First-principles data

Task: estimate the DFT (r2SCAN) result for KTlCl2 (No. 225).
Answer: volume per atom 28 Å3/atom

Task: estimate the hybrid DFT (HSE06) result for the (100) surface of BaMg2AgSi (No. 107) (thickness t = 4.5 Å).
Answer: calculated E_g 0.0 eV

Q: What does MS2 give for the S(As) defect (next to 3 Al and 1 In) in In2Al4As3Sb3 (No. 1) (site fraction 1/6)?
A: The calculated largest gap near E_F is 0.237 eV and the calculated gap between the highest occupied and lowest unoccupied levels is 0.000 eV.

Q: What does optB88-vdW give for the Ir(Cu)× defect in IrCuAl2 (No. 225) (32-atom supercell)?
A: The DOS within ~0.4 eV of E_F is 0.321 states/eV per atom.

Q: What does DFT (r2SCAN) give for the (110) surface of NbNi2Al3 (No. 123) (thickness t = 4.0 Å)?
A: The average nearest-neighbor distance is 2.464 Å, the film thickness (nucleus to nucleus) is 2.236 Å and the minimum atomic pair distance r_min is 2.408 Å.

Task: estimate the DD-RSH-CAM result for the F(i)× defect in rhombohedral scandium fluoride (No. 167) (32-atom supercell).
Answer: calculated gap between the highest occupied and lowest unoccupied levels 8.485 eV, total magnetic moment per cell 1 μB and largest atomic spin magnetic moment 0.512 μB

Q: What does DFT-PBEsol give for the (100) surface of Cu2Ge3O8 (No. 12) (thickness t = 14.4 Å) (remark: not the ground state)?
A: The surface energy σ is 0.5 J m-2.

Task: estimate the HSE12s result for Hf3Zr3MnSn2 (No. 189).
Answer: DOS within ~0.4 eV of E_F 0.752 states/eV per atom

Task: estimate the MS1 result for the V(O)× defect (site 3 of 5) in Lu2Si2O7 (lutetium pyrosilicate) (No. 11) (44-atom simulation cell, with respect to the elemental phases) (remark: doubtful: it includes the strain energy of another functional's geometry).
Answer: formation energy E_f 5.6 eV

Task: estimate the HISS result for Ru2NiCuAl2 (P4mm).
Answer: DOS within ~0.4 eV of E_F 0.504 states/eV per atom

Task: estimate the DFT-PBEsol result for the (001) surface of SrMg2Rh (No. 63) (thickness t = 4.0 Å).
Answer: DOS within ~0.2 eV of E_F 0.485 states/eV per atom

Q: What does HSE06+D3(BJ) give for HgTcF6 (No. 12) (remark: doubtful: the cells may be in different spin or electronic states, so their differences needn't come from the stated change)?
A: The calculated E_g is 0.0 eV.